At the HSEsol level, a neutral Al vacancy in AlSb [#156] (biaxially strained by -0.75% in the (0001) plane, cell of 36 atoms) shows a net spin magnetization integrated over the cell of 1 μB and a maximum local spin moment of 0.113 μB.